[mBEEF] LiBaBi (P63/mmc), (11-20) surface, 7.5 Å film: VBM depth below vacuum = 3.5 eV
[HSE06 hybrid DFT] half-Heusler ScNiBi, (110) facet, film thickness 10.9 Å: VBM depth below vacuum = 3.8 eV
[N12-SX] trigonal HgSbP (P3m1, No. 156), (11-20) facet, film thickness 3.8 Å (remark: doubtful: this k-mesh is coarse for a metal): VBM depth below vacuum = 4.8 eV
[HSE06 hybrid DFT] InGa3Se3S, Fe_{Ga} center (next to 1 In, 1 S and 2 Se) in a sheet, site fraction 1/12: VBM depth below vacuum = 6.4 eV
[TASK] Sc2Te3 (Fddd), (001) surface, 18.2 Å film: VBM depth below vacuum = 5.0 eV
[DFT (PBEsol)] MgCd2Zn2Se5 (R3m), (11-20) surface, 8.3 Å film: VBM depth below vacuum = 5.8 eV
[r2SCAN+rVV10] LiCrSe2 (R-3m), (11-20) surface, 11.0 Å film: VBM depth below vacuum = 5.1 eV
[HSE06 hybrid DFT] triclinic CsTiSeS2 (P-1, No. 2), (100) facet, film thickness 5.4 Å: VBM depth below vacuum = 5.4 eV
[HSE06 hybrid DFT] orthorhombic Sr2OTe (Cmcm, No. 63), (010) facet, film thickness 14.6 Å: VBM depth below vacuum = 2.7 eV
[HSE06 hybrid DFT] monoclinic BiIn2GaS6 (P2_1/m, No. 11), (010) facet, film thickness 5.7 Å: VBM depth below vacuum = 6.6 eV
[r2SCAN+D3(BJ)-ATM] orthorhombic ordered Rb0.6Li0.4I (Immm, No. 71), (010) facet, film thickness 6.1 Å: VBM depth below vacuum = 5.7 eV
[TASK] orthorhombic calcium zirconate (CaZrO3) (Cmcm, No. 63), (010) facet, film thickness 20.7 Å: VBM depth below vacuum = 2.7 eV
[HSE06 hybrid DFT] monoclinic In2Ga3P4As (Cm, No. 8), (010) facet, film thickness 8.0 Å: VBM depth below vacuum = 5.6 eV
[PBEsol+D3] SrTe2 (I4/mcm), (100) surface, 10.4 Å film: VBM depth below vacuum = 4.8 eV
[r2SCAN meta-GGA] monoclinic Tl2Cu2HfSe4 (C2/m, No. 12), (010) facet, film thickness 5.8 Å: VBM depth below vacuum = 4.5 eV
[PBEsol+D3(BJ)] CdInSbS (R3m), (11-20) surface, 11.0 Å film: VBM depth below vacuum = 4.9 eV
[r2SCAN+D4] tetragonal BeCu2I4 (I-42m, No. 121), (101) facet, film thickness 10.5 Å: VBM depth below vacuum = 5.4 eV
[SCAN+rVV10] hexagonal NaIBr2 (P6_3/mmc, No. 194), (11-20) facet, film thickness 11.5 Å: VBM depth below vacuum = 6.2 eV
[HSE06 hybrid DFT] AlBN2 (P-4m2), (100) surface, 12.6 Å film: VBM depth below vacuum = 6.4 eV
[r2SCAN meta-GGA] monoclinic Pb6S2SeTe3 (C2/m, No. 12), (010) facet, film thickness 6.6 Å: VBM depth below vacuum = 4.4 eV
[DFT (PBEsol)] ordered Zr0.5Ti0.5I2, 2D slab: VBM depth below vacuum = 4.1 eV
[HISS] RbIF, (101)-oriented film, around 8 Å in thickness, indices relative to the ordered structure's axes, outermost Rb exchanged for Na: VBM depth below vacuum = 6.1 eV
[r2SCAN meta-GGA] In2Ga4Te5Se, neutral V_{Te} center (site 5 of 5) in a sheet, 36-atom supercell (remark: doubtful): VBM depth below vacuum = 5.3 eV
[r2SCAN meta-GGA] monoclinic Zn3Se2Te (Cc, No. 9), (010) facet, film thickness 18.4 Å: VBM depth below vacuum = 5.7 eV
[revTPSS] tetragonal LiMgBN2 (I-4m2, No. 119), (100) facet, film thickness 11.3 Å: VBM depth below vacuum = 4.8 eV
[PBE0@PBE] Ga2SeS (R3m), sheet, 3 layers (remark: doubtful): VBM depth below vacuum = 5.9 eV
[r2SCAN+D3(BJ)] rhombohedral InAl2B2As5 (R3m, No. 160), (11-20) facet, film thickness 7.6 Å: VBM depth below vacuum = 5.3 eV
[HISS] AgTl2CrCl6 (C2/m), (010) surface, 6.9 Å film: VBM depth below vacuum = 8.0 eV
[TASK] rhombohedral rubidium hexafluorobromate (RbBrF6) (R-3m, No. 166), (11-20) facet, film thickness 11.7 Å: VBM depth below vacuum = 8.2 eV
[DFT-LDA] monoclinic BaSn2Te3 (C2/c, No. 15), (100) facet, film thickness 14.0 Å: VBM depth below vacuum = 5.5 eV
[HSE06 hybrid DFT] tetragonal ordered LaP0.5As0.5 (P4/mmm, No. 123), (110) facet, film thickness 12.1 Å (remark: doubtful: this k-mesh is coarse for a metal): VBM depth below vacuum = 3.9 eV
[HSE06 hybrid DFT] monoclinic ordered AgTe1.5S0.5 (Cc, No. 9), (010) facet, film thickness 18.1 Å: VBM depth below vacuum = 4.6 eV